Computed values

Y4IrGa12 in #229 was studied in r²SCAN, where its average volume per atom equals 18.4 Å3/atom.